First-principles data

formula, symmetry, system, theory, DOS within ~0.4 eV of EF [states/eV per atom]
O6 Sr3 Ti2, I4/mmm, "N replacing O (next to 1 Ti), doped with 16.7% nitrogen", HSE06, 0.151